Computed values

crystal	symmetry	case	functional	remark	result
Cu₃PSe₂S₂	Pmn2₁	scandium substitutional on copper (Sc_Cu)	the study of a defect (r2SCAN, against HSE06's band edges)	-	defect's formation energy in mid-gap, under the growth that favours it 2.68 eV; defect's formation energy in mid-gap on its cheapest site, under the growth that favours it 2.68 eV
Ni₂CoTi₃(PO₄)₆	R3	-	r2SCAN+U	-	shear modulus 62 GPa; Young's modulus 161 GPa
Eu₃CdO	Pm3̄m	(100) surface	r²SCAN	on the Eu2O side of (100), N next to Eu, H to O	energy of NH3's fragments side by side in r2SCAN 0.09 eV
Sc₆Ru₇Al₁₆	Fm3̄m	-	PBEsol	-	net moment 0.0 μB per atom